DFT results

(100) tetragonal Cr1 Nb1 O4 surface [I4̄m2], thickness t = 5.8 Å; DFT (PBEsol); average DOS within approximately ±0.2 eV of the Fermi level 0.243 states/eV per atom; near-EF spin polarization 77.02 %; maximum local spin moment 2.686 μB
(001) C54 TiSi₂ surface, thickness t = 10.7 Å; DFT (r2SCAN); average DOS within approximately ±0.2 eV of the Fermi level 0.534 states/eV per atom
(0001) dhcp Al surface, thickness t = 16.4 Å; WC; average DOS within approximately ±0.2 eV of the Fermi level 0.472 states/eV per atom
(010) orthorhombic ordered Ta₀.₅Nb₀.₅N surface [Pmm2], thickness t = 13.2 Å; DFT (PBEsol); average DOS within approximately ±0.2 eV of the Fermi level 0.352 states/eV per atom